Calculated properties

DFT (r2SCAN) gives the (21-30) surface of HfMoN2 (P-6m2) a surface energy σ of 2.27 J m-2.
DFT (r2SCAN) predicts that a (10-10)-oriented hexagonal Fe3Sn surface has a surface energy σ of 1.18 J m-2.
DFT (r2SCAN) predicts that the (21-34) surface of PbBi6O12 (R-3) (remark: perhaps lowered by a distortion) has a surface energy σ of 0.29 J m-2.
DFT (r2SCAN) gives a (010)-oriented monoclinic Fe5Co4Ge surface (C2/m) a surface energy σ of 2.41 J m-2.
DFT (r2SCAN) predicts that a (221)-oriented L12 NiPt3 surface has a surface energy σ of 1.91 J m-2.
DFT-PBEsol predicts that the (11-20) surface of LuHgIn (P63mc) has a surface energy σ of 1.15 J m-2.
DFT (r2SCAN) predicts that a (101)-oriented tetragonal CaHgSi2P4 surface (I-4) has a surface energy σ of 0.60 J m-2.
DFT-PBEsol predicts that a (131)-oriented orthorhombic ZrGe2 surface (Cmcm) has a surface energy σ of 1.39 J m-2.
DFT (r2SCAN) predicts that a (101)-oriented tetragonal Ti4CO surface (I41md) has a surface energy σ of 2.12 J m-2.
r2SCAN+rVV10 gives a (100)-oriented tetragonal AgAlSnSe4 surface (I-4) a surface energy σ of 0.68 J m-2.
r2SCAN+rVV10 predicts that a (501)-oriented tetragonal In4Te surface (I4/m) has a surface energy σ of 0.29 J m-2.
DFT (r2SCAN) predicts that the (111) surface of Zr3Zn3N (Fd-3m) has a surface energy σ of 1.80 J m-2.